DFT results

crystal  case  functional  remark  result
a-InGaZnO (In:Ga:Zn = 2:2:1)  O atom (bonded to 2 In and 2 Ga at 1.99 to 2.31 Å), defect-free, quenched sample 5  LAK on r²SCAN geometries  such values missed their lab check; a learned potential made the glass  quadrupole coupling C_Q of ¹⁷O 1.79 MHz
polar orthorhombic (Pca21) HfO2 with W on 6.25% of the cation sites and compensating vacancies on 3.12% of the cation sites  stress-free, one quasi-random Hf29W2O64 cell, lowest unconstrained path found for polarization reversal in 32 formula units  DFT-PBEsol  not checked against measurements  switching barrier 46.5 meV per formula unit
reaction between surface-bound Al(CH3) and H that leaves Al and CH4 adsorbed on the (111) plane of molybdenum  -  harmonic transition-state theory on optB88-vdW//rev-vdW-DF2  the same calculation in rev-vdW-DF2 missed its lab check on barriers  log10 of the forward rate constant in s⁻¹ (200 °C, per site at unit coverages) 4.4; log10 of the forward rate constant in s⁻¹ (300 °C, per site at unit coverages) 5.9; log10 of the forward rate constant in s⁻¹ (400 °C, per site at unit coverages) 7.0; log10 of the backward rate constant in s⁻¹ (300 °C, per site at unit coverages) 6.1
slab of Si(111) whose top-layer atoms are each capped with one H  etch step (*Si)GeH3 + H2O(g) → *SiH + GeH3(OH)(g) (H2O breaking the last Ge-Si back bond), 1.15 nm² cell  HSE06-D3(BJ)//r²SCAN+rVV10  its k-points omit Γ, so the gap may be too wide  calculated gap of the thin slab with its surface states (before the step) 1.85 eV; highest occupied level of the slab (before the step, relative to vacuum) -5.29 eV; lowest unoccupied level of the slab (before the step, relative to vacuum) -3.43 eV; calculated gap of the thin slab with its surface states (at the transition state) 1.85 eV; calculated gap of the thin slab with its surface states (after the step, with any gaseous product gone) 1.85 eV; highest occupied level of the slab (after the step, with any gaseous product gone, relative to vacuum) -5.30 eV
amorphous gallium-zinc oxide (2:1 Ga:Zn)  O atom (bonded to 2 Ga and 2 Zn at 1.83 to 2.19 Å), defect-free, quenched sample 1  HSE06 on r²SCAN geometries  such values missed their lab check; a learned potential made the glass; the sign means little, as η is near 1  quadrupole coupling C_Q of ¹⁷O 3.79 MHz
gaseous Ti(SiH3)Cl3  name: trichloro(silyl)titanium  ωB97M-V//ωB97X-D3(BJ)  not checked against measurements  vertical ionization energy 9.78 eV; adiabatic ionization energy (the cation is rearranged) 7.64 eV; vertical electron affinity 2.21 eV; adiabatic electron affinity 2.83 eV; anion vertical detachment energy 3.26 eV
CHCHCHCHC + O → CCHCHCHC + OH reaction with all species adsorbed on Rh(111)  -  r²SCAN+rVV10//rev-vdW-DF2  not checked against measurements; the slab's lower magnetic state isn't used  reaction energy (each species adsorbed separately) -0.02 eV
a-InGaZnO (In:Ga:Zn = 1:3:6)  Zn atom (neighbours O at 1.87, 1.96 and 1.98 Å; nearest metal Ga at 3.02 Å; 1.94 Å from the defect) with the most spin in its sphere at an O vacancy (charge +1; the missing O was bonded to 1 In, 2 Ga and 1 Zn; nearest metals Ga at 1.7 Å, Zn at 1.9 Å, In at 2.5 Å, Ga at 2.7 Å and Ga at 3.0 Å)  LAK on r²SCAN geometries  a learned potential made the glass; it may ionize in a larger cell; this form is never the stable one in HSE06  net s spin on the atom (in its PAW sphere) 0.053 electrons; net p spin on the atom (in its PAW sphere) 0.043 electrons; net d spin on the atom (in its PAW sphere) 0.002 electrons